Q: What does HSE06 on r²SCAN geometries give for an O atom (neighbours Ga at 1.79 Å (which has 4 O), Zn at 1.93 Å (3 O), Zn at 1.96 Å (4 O); 3.35 Å from the defect) at an O vacancy (charge +1; the missing O was bonded to 4 Zn; nearest metals Zn at 1.9 Å, Zn at 1.9 Å, Zn at 2.1 Å, Zn at 2.8 Å and Ga at 3.3 Å) in amorphous Ga-Zn-O with Ga:Zn = 1:1 (remark: a learned potential made the glass; this form is never the stable one in HSE06)?
A: The spin-up minus spin-down s-electron count in the atomic PAW sphere is 0.005 electrons and the p-orbital spin population in the atom's PAW sphere is 0.048 electrons.

Task: estimate the r²SCAN result for an O atom (neighbours Ga at 1.82 Å (which has 3 O), Ga at 1.85 Å (4 O), Zn at 1.97 Å (4 O); 2.85 Å from the defect) at an O vacancy (charge +1; the missing O was bonded to 1 In, 1 Ga and 1 Zn; nearest metals Ga at 1.7 Å, Zn at 2.1 Å, In at 2.4 Å, Zn at 3.0 Å and Ga at 3.5 Å) in amorphous InGaZnO4 (remark: a learned potential made the glass; this form is never the stable one in HSE06).
Answer: spin-up minus spin-down s-electron count in the atomic PAW sphere 0.004 electrons and p-orbital spin population in the atom's PAW sphere 0.047 electrons